Relaxed structures from a DFT study of these cases:
- MoCl5 adsorbed on a full inhibitor layer of aniline (bound by aniline + OH* → C6H6N* + H2O; 4.9 per nm²) on hydroxylated wurtzite ZnO(0001), with 5.6 bridging OH per nm²
- the reaction [C6H5N]H* + MoCl5 → [C6H5N]MoCl4* + HCl at a full inhibitor layer of aniline (bound by aniline + OH* → C6H6N* + H2O; 4.9 per nm²) on hydroxylated wurtzite ZnO(0001), with 5.6 bridging OH per nm²
- the reaction MoCl5 → MoCl4* + Cl* at a full inhibitor layer of aniline (bound by aniline + OH* → C6H6N* + H2O; 4.9 per nm²) on hydroxylated wurtzite ZnO(0001), with 5.6 bridging OH per nm²
- MoCl5 adsorbed on a full inhibitor layer of aniline (bound by aniline + OH* → C6H6N* + H2O; 4.9 per nm²), less one molecule per cell, on hydroxylated wurtzite ZnO(0001), with 5.6 bridging OH per nm²
- the reaction MoCl5 → MoCl4* + Cl* at a full inhibitor layer of aniline (bound by aniline + OH* → C6H6N* + H2O; 4.9 per nm²), less one molecule per cell, on hydroxylated wurtzite ZnO(0001), with 5.6 bridging OH per nm²
- the reaction [C6H6N]* + MoCl5 → Cl* + [C6H6N]MoCl4 at a full inhibitor layer of aniline (bound by aniline + OH* → C6H6N* + H2O; 4.9 per nm²), less one molecule per cell, on hydroxylated wurtzite ZnO(0001), with 5.6 bridging OH per nm²

They can include metastable forms and reference structures, such as a clean host or a free molecule. Learned potentials proposed many of the starting structures, and made any amorphous part.

A slab (C42Cl5H51MoN7O65Zn64, net moment 1 μB), relaxed in r2SCAN+rVV10 with the first 72 atoms held:
235
Lattice="12.9027 0 0 -6.4513 11.174 0 0 0 32.5" pbc="T T F"
H -0.041 1.796 6
H 6.411 1.796 6
H -1.653 4.59 6
H 4.798 4.59 6
H -3.266 7.383 6
H 3.185 7.383 6
H -4.879 10.177 6
H 1.572 10.177 6
O -0.044 1.796 6.964
O 3.194 1.811 6.997
O 6.407 1.796 6.964
O 9.645 1.811 6.997
O -1.657 4.589 6.964
O 1.581 4.605 6.997
O 4.794 4.589 6.964
O 8.033 4.605 6.997
O -3.27 7.383 6.964
O -0.032 7.398 6.997
O 3.182 7.383 6.964
O 6.42 7.398 6.997
O -4.883 10.176 6.964
O -1.644 10.192 6.997
O 1.569 10.176 6.964
O 4.807 10.192 6.997
Zn 4.696 0.817 7.592
Zn 11.148 0.817 7.592
Zn 1.662 0.919 7.625
Zn 8.113 0.919 7.625
Zn 3.084 3.61 7.592
Zn 9.535 3.61 7.592
Zn 0.049 3.712 7.625
Zn 6.5 3.712 7.625
Zn 1.471 6.404 7.592
Zn 7.922 6.404 7.592
Zn -1.564 6.506 7.625
Zn 4.887 6.506 7.625
Zn -0.142 9.197 7.592
Zn 6.309 9.197 7.592
Zn -3.177 9.299 7.625
Zn 3.275 9.299 7.625
O 1.54 0.836 9.559
O 7.991 0.836 9.559
O 4.808 0.884 9.586
O 11.26 0.884 9.586
O -0.073 3.629 9.559
O 6.379 3.629 9.559
O 3.196 3.677 9.586
O 9.647 3.677 9.586
O -1.686 6.423 9.559
O 4.766 6.423 9.559
O 1.583 6.471 9.586
O 8.034 6.471 9.586
O -3.298 9.216 9.559
O 3.153 9.216 9.559
O -0.03 9.264 9.586
O 6.421 9.264 9.586
Zn 3.163 1.796 10.166
Zn 9.615 1.796 10.166
Zn 1.551 4.59 10.166
Zn 8.002 4.59 10.166
Zn -0.062 7.383 10.166
Zn 6.389 7.383 10.166
Zn -1.675 10.177 10.166
Zn 4.776 10.177 10.166
Zn -0.034 1.787 10.272
Zn 6.417 1.787 10.272
Zn -1.647 4.58 10.272
Zn 4.804 4.58 10.272
Zn -3.26 7.374 10.272
Zn 3.191 7.374 10.272
Zn -4.873 10.168 10.272
Zn 1.578 10.168 10.272
O 9.553 1.801 12.105
O 1.482 4.612 12.146
O -0.035 7.345 12.134
O 6.348 7.416 12.146
O 4.835 10.222 12.137
O -0.033 1.806 12.228
O 3.165 1.792 12.167
O 6.404 1.794 12.223
O 4.774 4.528 12.206
O -1.678 4.56 12.213
O 7.959 4.604 12.158
O -3.268 7.347 12.22
O 3.259 7.385 12.195
O 1.597 10.089 12.196
O -4.851 10.194 12.233
O -1.657 10.166 12.197
Zn 8.019 0.794 12.771
Zn 4.774 0.881 12.812
Zn 11.181 0.914 12.751
Zn 9.578 3.646 12.774
Zn 3.088 3.677 12.782
Zn -1.617 6.424 12.832
Zn 1.619 6.475 12.794
Zn 7.943 6.474 12.774
Zn -3.272 9.206 12.83
Zn -0.033 9.179 12.799
Zn 3.273 9.249 12.826
Zn 1.573 0.887 12.906
Zn -0.069 3.658 12.927
Zn 6.396 3.656 12.899
Zn 4.818 6.383 12.865
Zn 6.407 9.262 12.852
O 7.967 0.599 14.682
O 10.998 1.075 14.672
O 9.507 3.64 14.724
O 2.907 3.745 14.72
O 1.823 6.64 14.72
O 7.841 6.584 14.735
O 4.826 0.866 14.842
O 4.843 6.177 14.799
O -1.568 6.431 14.778
O -3.22 9.116 14.831
O -0.06 9.113 14.784
O 3.431 9.32 14.761
O 6.49 9.331 14.82
O 1.591 0.936 14.888
O -0.169 3.64 14.899
O 6.398 3.64 14.881
Zn -1.626 10.141 15.121
Zn 6.534 1.736 15.431
Zn 9.348 1.829 15.441
Zn 7.999 4.718 15.369
Zn 1.413 4.782 15.443
Zn -3.278 7.22 15.358
Zn 3.458 7.459 15.447
Zn 1.665 9.979 15.41
Zn 4.898 10.435 15.417
Zn -0.198 1.736 15.462
Zn 3.188 1.912 15.478
Zn 4.626 4.365 15.516
Zn -1.857 4.606 15.518
Zn 0.094 7.279 15.493
Zn 6.252 7.434 15.492
Zn -4.767 10.183 15.497
O 9.432 5.606 16.583
N 12.264 0.278 16.928
N 7.845 1.888 17.004
N 4.18 2.852 16.995
N 0.566 5.857 16.954
N 4.872 7.916 16.953
H 5.09 8.909 17.046
H -6.131 11.116 17.05
H -0.466 3.365 17.133
H -0.451 10.67 17.094
H 5.097 2.439 17.163
H 6.822 4.411 17.217
N 1.726 9.167 17.17
H 7.983 0.927 17.317
H -4.531 7.973 17.251
N -4.214 10.576 17.359
H 9.505 5.562 17.545
H 1.228 6.421 17.485
H 2.593 8.748 17.493
H 2.361 0.371 17.645
H 1.658 3.59 17.56
C -0.969 4.103 17.747
H 3.424 5.802 17.744
C -0.43 5.4 17.841
H 3.4 10.705 17.915
C -0.258 10.213 18.067
C 7.594 2.632 18.18
C 7.083 3.936 18.162
C 0.901 9.426 18.23
C 11.789 0.395 18.265
C 3.562 2.891 18.271
C 4.687 7.465 18.284
C -4.419 8.363 18.262
C 2.231 3.282 18.43
C -4.261 9.754 18.44
H 10.542 2.663 18.538
C -1.979 3.674 18.615
C 3.874 6.364 18.563
C 4.076 11.126 18.655
C -0.925 6.238 18.847
H 0.713 1.253 18.95
H -0.52 7.239 18.952
H -1.954 11.126 18.972
C -1.091 10.497 19.133
H 8.321 6.446 19.176
H 5.886 9.019 19.168
C -0.257 0.888 19.25
H 5.295 2.182 19.323
C 6.778 4.609 19.339
H 6.329 5.592 19.288
C 8.436 7.509 19.339
C 7.766 2.037 19.437
C 4.264 2.497 19.416
C 5.252 8.162 19.36
H 8.09 1.009 19.477
C 1.172 8.939 19.529
C -2.449 4.517 19.604
C 1.636 3.311 19.687
C -1.89 5.79 19.73
H 2.057 8.328 19.685
H 0.609 3.639 19.788
C -4.168 10.232 19.774
H 2.414 0.121 19.943
C 3.622 5.987 19.876
C 3.714 11.144 20
H 2.977 5.147 20.074
H 9.69 4.178 20.29
H 2.759 10.73 20.297
C -0.81 10.008 20.405
H -2.214 6.452 20.525
C 12.272 0.937 20.582
C 7.498 2.72 20.614
C 7.004 4.019 20.576
C -4.387 7.996 20.646
C 0.332 9.23 20.59
C 3.662 2.5 20.666
C 4.993 7.783 20.67
C 2.343 2.912 20.817
C -4.242 9.366 20.847
C 4.172 6.694 20.937
C 11.023 0.469 20.969
H -1.468 10.219 21.237
H 0.052 1.343 21.319
H 4.241 2.188 21.528
H 6.763 4.552 21.487
H 8.47 7.316 21.488
H 5.435 8.354 21.478
H 7.66 2.221 21.563
H 0.554 8.829 21.572
H 1.872 2.951 21.792
H -4.171 9.756 21.855
H 10.729 0.488 22.011
H 3.954 6.399 21.956
Cl 0.638 5.878 22.072
Cl 9.722 4.853 22.972
Cl -1.772 7.743 23.154
Mo -1.076 5.515 23.515
Cl -0.442 3.253 23.604
Cl -0.637 5.872 25.665

A slab (C42Cl5H51MoN7O65Zn64, net moment 1 μB), relaxed in r2SCAN+rVV10 with the first 72 atoms held:
235
Lattice="12.9027 0 0 -6.4513 11.174 0 0 0 32.5" pbc="T T F"
H -0.041 1.796 6
H 6.411 1.796 6
H -1.653 4.59 6
H 4.798 4.59 6
H -3.266 7.383 6
H 3.185 7.383 6
H -4.879 10.177 6
H 1.572 10.177 6
O -0.044 1.796 6.964
O 3.194 1.811 6.997
O 6.407 1.796 6.964
O 9.645 1.811 6.997
O -1.657 4.589 6.964
O 1.581 4.605 6.997
O 4.794 4.589 6.964
O 8.033 4.605 6.997
O -3.27 7.383 6.964
O -0.032 7.398 6.997
O 3.182 7.383 6.964
O 6.42 7.398 6.997
O -4.883 10.176 6.964
O -1.644 10.192 6.997
O 1.569 10.176 6.964
O 4.807 10.192 6.997
Zn 4.696 0.817 7.592
Zn 11.148 0.817 7.592
Zn 1.662 0.919 7.625
Zn 8.113 0.919 7.625
Zn 3.084 3.61 7.592
Zn 9.535 3.61 7.592
Zn 0.049 3.712 7.625
Zn 6.5 3.712 7.625
Zn 1.471 6.404 7.592
Zn 7.922 6.404 7.592
Zn -1.564 6.506 7.625
Zn 4.887 6.506 7.625
Zn -0.142 9.197 7.592
Zn 6.309 9.197 7.592
Zn -3.177 9.299 7.625
Zn 3.275 9.299 7.625
O 1.54 0.836 9.559
O 7.991 0.836 9.559
O 4.808 0.884 9.586
O 11.26 0.884 9.586
O -0.073 3.629 9.559
O 6.379 3.629 9.559
O 3.196 3.677 9.586
O 9.647 3.677 9.586
O -1.686 6.423 9.559
O 4.766 6.423 9.559
O 1.583 6.471 9.586
O 8.034 6.471 9.586
O -3.298 9.216 9.559
O 3.153 9.216 9.559
O -0.03 9.264 9.586
O 6.421 9.264 9.586
Zn 3.163 1.796 10.166
Zn 9.615 1.796 10.166
Zn 1.551 4.59 10.166
Zn 8.002 4.59 10.166
Zn -0.062 7.383 10.166
Zn 6.389 7.383 10.166
Zn -1.675 10.177 10.166
Zn 4.776 10.177 10.166
Zn -0.034 1.787 10.272
Zn 6.417 1.787 10.272
Zn -1.647 4.58 10.272
Zn 4.804 4.58 10.272
Zn -3.26 7.374 10.272
Zn 3.191 7.374 10.272
Zn -4.873 10.168 10.272
Zn 1.578 10.168 10.272
O 9.553 1.801 12.105
O 1.482 4.613 12.147
O -0.035 7.345 12.135
O 6.348 7.416 12.146
O 4.836 10.221 12.138
O -0.033 1.806 12.228
O 3.165 1.792 12.168
O 6.404 1.794 12.224
O 4.773 4.528 12.206
O -1.678 4.56 12.212
O 7.959 4.604 12.158
O -3.269 7.347 12.22
O 3.258 7.386 12.196
O 1.597 10.089 12.197
O -4.851 10.194 12.233
O -1.656 10.165 12.197
Zn 8.019 0.794 12.772
Zn 4.774 0.88 12.812
Zn 11.181 0.913 12.752
Zn 9.577 3.645 12.773
Zn 3.088 3.677 12.782
Zn -1.617 6.424 12.831
Zn 1.619 6.476 12.795
Zn 7.942 6.474 12.774
Zn -3.272 9.206 12.829
Zn -0.034 9.179 12.801
Zn 3.273 9.25 12.826
Zn 1.573 0.887 12.905
Zn -0.069 3.658 12.927
Zn 6.395 3.656 12.899
Zn 4.818 6.384 12.865
Zn 6.408 9.262 12.853
O 7.967 0.599 14.684
O 10.999 1.075 14.673
O 9.505 3.639 14.723
O 2.907 3.746 14.721
O 1.823 6.641 14.722
O 7.839 6.583 14.735
O 4.826 0.865 14.842
O 4.842 6.177 14.8
O -1.57 6.43 14.776
O -3.22 9.115 14.83
O -0.06 9.113 14.787
O 3.432 9.322 14.762
O 6.492 9.33 14.821
O 1.591 0.936 14.887
O -0.169 3.641 14.899
O 6.397 3.639 14.882
Zn -1.627 10.14 15.126
Zn 6.534 1.736 15.432
Zn 9.348 1.829 15.44
Zn 7.998 4.717 15.369
Zn 1.413 4.783 15.444
Zn -3.28 7.219 15.357
Zn 3.458 7.461 15.447
Zn 1.665 9.979 15.412
Zn 4.9 10.436 15.417
Zn -0.197 1.737 15.461
Zn 3.188 1.911 15.477
Zn 4.626 4.365 15.516
Zn -1.859 4.605 15.517
Zn 0.09 7.276 15.49
Zn 6.252 7.433 15.493
Zn -4.766 10.184 15.495
O 9.431 5.603 16.581
N 12.27 0.28 16.928
N 7.843 1.887 17.005
N 4.179 2.85 16.995
N 0.564 5.858 16.955
N 4.873 7.917 16.954
H 5.095 8.909 17.049
H -6.123 11.12 17.047
H -0.461 3.363 17.135
H -0.448 10.675 17.102
H 5.096 2.437 17.163
H 6.818 4.409 17.225
H -4.534 7.977 17.226
N 1.733 9.181 17.178
H 7.984 0.926 17.316
N -4.201 10.575 17.356
H 9.505 5.561 17.543
H 1.226 6.421 17.487
H 2.6 8.758 17.498
H 2.377 0.368 17.649
H 1.657 3.585 17.557
C -0.968 4.1 17.747
H 3.423 5.802 17.736
C -0.433 5.399 17.841
H 3.402 10.718 17.908
C -0.257 10.213 18.073
C 7.59 2.628 18.183
C 7.076 3.931 18.169
C -4.424 8.358 18.241
C 0.904 9.429 18.236
C 11.796 0.392 18.264
C 3.56 2.886 18.27
C 4.684 7.465 18.283
C 2.228 3.277 18.428
C -4.258 9.746 18.432
H 10.545 2.656 18.536
C -1.979 3.669 18.613
C 3.869 6.364 18.558
C 4.08 11.13 18.651
C -0.933 6.236 18.844
H -0.533 7.239 18.948
H 0.725 1.235 18.956
H -1.959 11.114 18.98
H 8.3 6.434 19.136
C -1.093 10.488 19.139
H 5.882 9.015 19.174
C -0.248 0.874 19.253
H 5.29 2.174 19.322
C 6.768 4.599 19.348
H 6.317 5.581 19.3
C 8.42 7.494 19.31
C 7.763 2.03 19.438
C 4.26 2.49 19.415
C 5.245 8.159 19.363
H 8.091 1.003 19.475
C 1.174 8.935 19.532
C -2.456 4.512 19.598
C 1.632 3.304 19.684
C -1.901 5.787 19.725
H 2.06 8.325 19.686
H 0.605 3.632 19.784
C -4.168 10.21 19.77
H 2.419 0.098 19.95
C 3.612 5.985 19.869
C 3.716 11.141 19.996
H 2.966 5.144 20.064
H 9.681 4.173 20.281
H 2.76 10.731 20.29
C -0.813 9.994 20.409
H -2.231 6.45 20.516
C 12.28 0.917 20.585
C 7.492 2.708 20.618
C 6.995 4.005 20.583
C -4.409 7.968 20.621
C 0.331 9.218 20.593
C 3.657 2.492 20.664
C 4.982 7.778 20.671
C 2.337 2.904 20.814
C -4.255 9.335 20.835
C 4.159 6.69 20.933
C 11.028 0.454 20.969
H -1.473 10.199 21.241
H 0.063 1.313 21.325
H 4.235 2.178 21.527
H 6.751 4.535 21.496
H 8.439 7.282 21.457
H 5.422 8.347 21.482
H 7.655 2.206 21.565
H 0.553 8.814 21.573
H 1.866 2.943 21.789
H -4.188 9.717 21.847
H 10.733 0.468 22.01
H 3.937 6.393 21.951
Cl 0.633 5.875 22.07
Cl 9.701 4.826 22.969
Cl -1.806 7.717 23.108
Mo -1.095 5.5 23.495
Cl -0.456 3.24 23.579
Cl -0.66 5.868 25.642

A slab (C42Cl5H51MoN7O65Zn64, net moment 1 μB), relaxed in r2SCAN+rVV10 with the first 72 atoms held:
235
Lattice="12.9027 0 0 -6.4513 11.174 0 0 0 32.5" pbc="T T F"
H -0.041 1.796 6
H 6.411 1.796 6
H -1.653 4.59 6
H 4.798 4.59 6
H -3.266 7.383 6
H 3.185 7.383 6
H -4.879 10.177 6
H 1.572 10.177 6
O -0.044 1.796 6.964
O 3.194 1.811 6.997
O 6.407 1.796 6.964
O 9.645 1.811 6.997
O -1.657 4.589 6.964
O 1.581 4.605 6.997
O 4.794 4.589 6.964
O 8.033 4.605 6.997
O -3.27 7.383 6.964
O -0.032 7.398 6.997
O 3.182 7.383 6.964
O 6.42 7.398 6.997
O -4.883 10.176 6.964
O -1.644 10.192 6.997
O 1.569 10.176 6.964
O 4.807 10.192 6.997
Zn 4.696 0.817 7.592
Zn 11.148 0.817 7.592
Zn 1.662 0.919 7.625
Zn 8.113 0.919 7.625
Zn 3.084 3.61 7.592
Zn 9.535 3.61 7.592
Zn 0.049 3.712 7.625
Zn 6.5 3.712 7.625
Zn 1.471 6.404 7.592
Zn 7.922 6.404 7.592
Zn -1.564 6.506 7.625
Zn 4.887 6.506 7.625
Zn -0.142 9.197 7.592
Zn 6.309 9.197 7.592
Zn -3.177 9.299 7.625
Zn 3.275 9.299 7.625
O 1.54 0.836 9.559
O 7.991 0.836 9.559
O 4.808 0.884 9.586
O 11.26 0.884 9.586
O -0.073 3.629 9.559
O 6.379 3.629 9.559
O 3.196 3.677 9.586
O 9.647 3.677 9.586
O -1.686 6.423 9.559
O 4.766 6.423 9.559
O 1.583 6.471 9.586
O 8.034 6.471 9.586
O -3.298 9.216 9.559
O 3.153 9.216 9.559
O -0.03 9.264 9.586
O 6.421 9.264 9.586
Zn 3.163 1.796 10.166
Zn 9.615 1.796 10.166
Zn 1.551 4.59 10.166
Zn 8.002 4.59 10.166
Zn -0.062 7.383 10.166
Zn 6.389 7.383 10.166
Zn -1.675 10.177 10.166
Zn 4.776 10.177 10.166
Zn -0.034 1.787 10.272
Zn 6.417 1.787 10.272
Zn -1.647 4.58 10.272
Zn 4.804 4.58 10.272
Zn -3.26 7.374 10.272
Zn 3.191 7.374 10.272
Zn -4.873 10.168 10.272
Zn 1.578 10.168 10.272
O 9.552 1.803 12.106
O 1.482 4.612 12.147
O -0.035 7.345 12.134
O 6.347 7.416 12.146
O 4.835 10.223 12.137
O -0.033 1.806 12.229
O 3.164 1.792 12.168
O 6.404 1.794 12.224
O 4.773 4.528 12.206
O -1.678 4.561 12.213
O 7.96 4.604 12.159
O -3.268 7.348 12.221
O 3.258 7.386 12.195
O 1.597 10.091 12.196
O -4.851 10.194 12.233
O -1.658 10.166 12.197
Zn 11.18 0.915 12.75
Zn 8.019 0.795 12.773
Zn 4.774 0.882 12.812
Zn 9.578 3.647 12.777
Zn 3.088 3.676 12.781
Zn -1.617 6.424 12.834
Zn 1.618 6.475 12.793
Zn 7.943 6.475 12.772
Zn -3.272 9.207 12.83
Zn -0.034 9.18 12.797
Zn 3.272 9.25 12.823
Zn 1.573 0.887 12.907
Zn -0.069 3.659 12.927
Zn 6.396 3.657 12.898
Zn 4.817 6.384 12.865
Zn 6.407 9.262 12.851
O 7.967 0.6 14.686
O 10.996 1.078 14.67
O 9.507 3.644 14.729
O 2.908 3.744 14.72
O 1.824 6.639 14.72
O 7.839 6.587 14.732
O 4.825 0.868 14.843
O 4.841 6.177 14.8
O -1.568 6.433 14.78
O -3.22 9.119 14.835
O -0.059 9.114 14.781
O 3.431 9.322 14.758
O 6.489 9.332 14.819
O 1.59 0.934 14.891
O -0.168 3.64 14.899
O 6.398 3.641 14.881
Zn -1.624 10.142 15.123
Zn 6.533 1.738 15.432
Zn 9.346 1.832 15.442
Zn 7.999 4.723 15.369
Zn 1.415 4.781 15.442
Zn -3.279 7.223 15.357
Zn 3.456 7.463 15.446
Zn 1.666 9.979 15.412
Zn 4.896 10.437 15.412
Zn -0.199 1.737 15.458
Zn 3.187 1.911 15.479
Zn 4.626 4.364 15.513
Zn -1.857 4.61 15.522
Zn 0.096 7.281 15.492
Zn 6.251 7.434 15.491
Zn -4.77 10.18 15.497
O 9.426 5.618 16.586
N 12.26 0.28 16.924
N 7.842 1.895 17.006
N 4.175 2.849 16.999
N 0.568 5.854 16.953
N 4.875 7.922 16.951
H 5.096 8.915 17.043
H -6.135 11.118 17.048
H -0.475 3.365 17.131
H -0.442 10.678 17.075
H 5.092 2.437 17.168
H 6.813 4.415 17.197
N 1.72 9.158 17.168
H 7.979 0.936 17.325
H -4.523 7.969 17.292
N -4.221 10.577 17.363
H 9.495 5.574 17.548
H 1.227 6.423 17.482
H 2.586 8.741 17.495
H 2.356 0.376 17.636
H 1.647 3.566 17.556
C -0.975 4.106 17.743
H 3.416 5.814 17.733
C -0.43 5.401 17.839
H 3.393 10.704 17.901
C 7.078 3.951 18.147
C -0.258 10.225 18.052
C 7.591 2.648 18.176
C 0.893 9.429 18.224
C 11.779 0.397 18.258
C 3.558 2.895 18.274
C 4.682 7.473 18.28
C -4.415 8.377 18.296
C 2.222 3.275 18.43
H 10.53 2.672 18.535
C -4.261 9.771 18.454
C -1.987 3.681 18.612
C 3.864 6.375 18.555
C 4.065 11.128 18.643
C -0.922 6.241 18.844
H -0.513 7.24 18.948
H -1.948 11.161 18.945
H 0.7 1.257 18.95
C -1.092 10.525 19.113
C -0.272 0.892 19.247
H 8.329 6.475 19.242
H 5.882 9.023 19.17
H 5.297 2.214 19.334
C 6.776 4.637 19.317
H 6.327 5.62 19.255
C 7.763 2.066 19.439
C 4.263 2.52 19.424
C 8.443 7.54 19.387
C 5.244 8.167 19.36
H 8.089 1.038 19.49
C 1.154 8.947 19.526
C -2.454 4.526 19.601
C 1.628 3.31 19.687
C -1.89 5.798 19.726
H 2.033 8.328 19.689
H 0.597 3.63 19.784
C -4.167 10.271 19.78
H 2.415 0.163 19.931
C 3.605 5.997 19.866
C 3.697 11.146 19.987
H 2.956 5.159 20.061
H 9.685 4.191 20.287
H 2.742 10.731 20.279
C -0.819 10.043 20.389
H -2.212 6.461 20.52
C 12.253 0.94 20.577
C 7.495 2.76 20.609
C 7.003 4.059 20.559
C 0.314 9.254 20.583
C 3.661 2.529 20.673
C 4.98 7.787 20.668
C -4.384 8.049 20.686
C 2.337 2.928 20.82
C 4.155 6.701 20.93
C -4.24 9.423 20.866
C 11.003 0.471 20.959
H -1.476 10.269 21.218
H 0.031 1.345 21.317
H 4.243 2.23 21.538
H 6.763 4.602 21.465
H 8.472 7.383 21.539
H 5.421 8.355 21.479
H 7.657 2.271 21.564
H 0.53 8.86 21.568
H 1.866 2.971 21.794
H 3.931 6.405 21.948
H -4.171 9.83 21.868
H 10.704 0.49 22
Cl 0.632 5.908 22.07
Cl 9.708 4.891 22.968
Cl -1.776 7.773 23.153
Mo -1.086 5.544 23.507
Cl -0.462 3.278 23.583
Cl -0.637 5.888 25.657

A slab (C36Cl5H46MoN6O66Zn64, net moment 1 μB), relaxed in r2SCAN+rVV10 with the first 72 atoms held:
224
Lattice="12.9027 0 0 -6.4513 11.174 0 0 0 32.5" pbc="T T F"
H -0.041 1.796 6
H 6.411 1.796 6
H -1.653 4.59 6
H 4.798 4.59 6
H -3.266 7.383 6
H 3.185 7.383 6
H -4.879 10.177 6
H 1.572 10.177 6
O -0.044 1.796 6.964
O 3.194 1.811 6.997
O 6.407 1.796 6.964
O 9.645 1.811 6.997
O -1.657 4.589 6.964
O 1.581 4.605 6.997
O 4.794 4.589 6.964
O 8.033 4.605 6.997
O -3.27 7.383 6.964
O -0.032 7.398 6.997
O 3.182 7.383 6.964
O 6.42 7.398 6.997
O -4.883 10.176 6.964
O -1.644 10.192 6.997
O 1.569 10.176 6.964
O 4.807 10.192 6.997
Zn 4.696 0.817 7.592
Zn 11.148 0.817 7.592
Zn 1.662 0.919 7.625
Zn 8.113 0.919 7.625
Zn 3.084 3.61 7.592
Zn 9.535 3.61 7.592
Zn 0.049 3.712 7.625
Zn 6.5 3.712 7.625
Zn 1.471 6.404 7.592
Zn 7.922 6.404 7.592
Zn -1.564 6.506 7.625
Zn 4.887 6.506 7.625
Zn -0.142 9.197 7.592
Zn 6.309 9.197 7.592
Zn -3.177 9.299 7.625
Zn 3.275 9.299 7.625
O 1.54 0.836 9.559
O 7.991 0.836 9.559
O 4.808 0.884 9.586
O 11.26 0.884 9.586
O -0.073 3.629 9.559
O 6.379 3.629 9.559
O 3.196 3.677 9.586
O 9.647 3.677 9.586
O -1.686 6.423 9.559
O 4.766 6.423 9.559
O 1.583 6.471 9.586
O 8.034 6.471 9.586
O -3.298 9.216 9.559
O 3.153 9.216 9.559
O -0.03 9.264 9.586
O 6.421 9.264 9.586
Zn 3.163 1.796 10.166
Zn 9.615 1.796 10.166
Zn 1.551 4.59 10.166
Zn 8.002 4.59 10.166
Zn -0.062 7.383 10.166
Zn 6.389 7.383 10.166
Zn -1.675 10.177 10.166
Zn 4.776 10.177 10.166
Zn -0.034 1.787 10.272
Zn 6.417 1.787 10.272
Zn -1.647 4.58 10.272
Zn 4.804 4.58 10.272
Zn -3.26 7.374 10.272
Zn 3.191 7.374 10.272
Zn -4.873 10.168 10.272
Zn 1.578 10.168 10.272
O 9.556 1.811 12.094
O 1.489 4.613 12.146
O -0.035 7.348 12.142
O 6.347 7.411 12.148
O 4.827 10.212 12.136
O -0.019 1.813 12.225
O 3.176 1.789 12.165
O 6.404 1.801 12.215
O 4.776 4.525 12.207
O -1.676 4.566 12.213
O 7.957 4.606 12.16
O -3.279 7.36 12.227
O 3.256 7.385 12.196
O -1.659 10.146 12.218
O 1.588 10.085 12.193
O -4.86 10.189 12.232
Zn 8.021 0.8 12.747
Zn 11.186 0.916 12.709
Zn 4.786 0.874 12.805
Zn 9.577 3.65 12.773
Zn 3.093 3.673 12.787
Zn -1.628 6.432 12.822
Zn 1.62 6.472 12.799
Zn 7.94 6.472 12.786
Zn -0.024 9.175 12.828
Zn 3.259 9.248 12.83
Zn 1.586 0.88 12.896
Zn -0.065 3.667 12.926
Zn 6.397 3.655 12.911
Zn 4.814 6.38 12.865
Zn -3.292 9.212 12.869
Zn 6.402 9.256 12.853
O 7.984 0.614 14.643
O 11.014 1.086 14.619
O 9.512 3.644 14.72
O 2.909 3.735 14.725
O 1.815 6.639 14.728
O 4.863 0.842 14.826
O 4.829 6.17 14.797
O -1.594 6.448 14.771
O 7.835 6.579 14.751
O -0.031 9.103 14.843
O 3.393 9.323 14.766
O 6.452 9.319 14.823
O 1.618 0.936 14.872
O 6.406 3.631 14.896
O -0.166 3.657 14.9
O -3.265 9.151 14.888
Zn -1.629 10.122 15.1
Zn -0.163 1.73 15.391
Zn 6.569 1.722 15.439
Zn 9.382 1.819 15.429
Zn 8.006 4.711 15.382
Zn -3.299 7.239 15.381
Zn 1.659 10.02 15.447
Zn 4.882 10.451 15.35
Zn 3.228 1.882 15.456
Zn 4.629 4.357 15.523
Zn -1.859 4.614 15.504
Zn 1.431 4.771 15.467
Zn 0.069 7.235 15.484
Zn 6.235 7.423 15.497
Zn 3.446 7.467 15.451
Zn -4.859 10.217 15.582
O 9.458 5.598 16.592
O 12.101 0.437 16.802
N 4.843 7.895 16.946
N 7.927 1.825 16.985
N 4.22 2.807 16.963
N 0.597 5.867 16.974
H 5.158 2.449 17.139
H -0.52 3.412 17.094
H 5.068 8.879 17.092
H -0.559 10.555 17.202
H 8.092 0.856 17.263
H 6.864 4.302 17.254
H -4.513 7.97 17.267
N 1.919 9.669 17.339
H 12.768 0.073 17.401
H 1.602 3.169 17.438
H 1.289 6.411 17.487
N -4.564 10.594 17.466
H 9.537 5.534 17.552
H 3.392 5.723 17.554
H 2.832 9.346 17.642
H 1.922 0.387 17.782
C -0.946 4.132 17.784
C -0.359 5.402 17.905
C 7.703 2.54 18.182
C 3.558 2.709 18.211
C 7.155 3.829 18.191
C 4.622 7.358 18.239
C -0.289 10.145 18.178
C 2.177 2.907 18.325
C -4.507 8.337 18.292
C 3.815 6.232 18.422
C 1.031 9.673 18.369
C -4.565 9.729 18.515
H 10.594 2.684 18.596
C -1.91 3.688 18.693
C -0.756 6.206 18.98
H -2.2 10.547 19.038
H -0.31 7.187 19.104
H 8.503 6.384 19.151
C -1.203 10.165 19.212
H 5.327 2.146 19.294
H 6.377 5.455 19.349
C 8.456 7.447 19.344
H 5.785 8.858 19.253
C 7.939 1.932 19.423
C 4.266 2.347 19.364
C 6.846 4.479 19.38
C 5.152 7.985 19.372
H 8.342 0.925 19.451
C 1.536 2.794 19.556
H 0.467 2.956 19.632
C -2.298 4.499 19.745
C 3.525 5.763 19.699
C 1.386 9.238 19.671
H 2.874 4.908 19.82
C -1.694 5.75 19.892
H 2.398 8.888 19.855
C -4.621 10.172 19.859
H 1.759 0.062 20.056
Cl 10.98 0.262 20.317
H 9.879 4.149 20.466
C -0.84 9.721 20.484
C 3.626 2.237 20.588
C 7.633 2.582 20.611
C 7.09 3.863 20.6
C 4.874 7.506 20.645
C 2.26 2.472 20.699
H -1.961 6.384 20.728
C -4.469 7.9 20.662
C 0.463 9.269 20.701
C 4.052 6.398 20.816
C -4.57 9.27 20.904
H -1.56 9.744 21.292
H 4.207 1.961 21.461
H 6.829 4.362 21.525
H 8.469 7.194 21.483
H 5.287 8.018 21.505
H 7.81 2.073 21.55
H 1.75 2.389 21.651
H 0.771 8.944 21.687
H 3.814 6.038 21.81
H -4.615 9.639 21.923
Cl -0.879 2.637 22.315
Mo 10.97 0.545 22.567
Cl 3.391 9.673 22.835
Cl 6.306 10.918 23.672
Cl 9.352 1.556 23.771
